With HSE06 (relaxed in HSE06), we obtain for Cl occupying the oxygen site in amorphous 2:1:2 In-Ga-Zn oxide (at an O site originally bonded to Zn at 1.88 Å, Ga at 2.07 Å, In at 2.16 Å, In at 2.34 Å) (remark: a learned potential made the glass; not checked against measurements; one site in one model; includes a lasting rearrangement of the glass) a Fermi level, counted upwards from the conduction band minimum, at which the ion takes two electrons and parts into a neutral O vacancy and a distant ion (charge +1) of 0.74 eV.

Calculations on a substitutional fluorine impurity (F_O) in amorphous InGaZnO4 (at an O site originally bonded to In at 2.05 Å, In at 2.06 Å, In at 2.12 Å) with r2SCAN (remark: a learned potential made the glass; not checked against measurements; one site in one model) yield a Fermi level, counted upwards from the conduction band minimum, at which the ion takes two electrons and parts into a neutral O vacancy and a distant ion (charge +1) of 0.58 eV.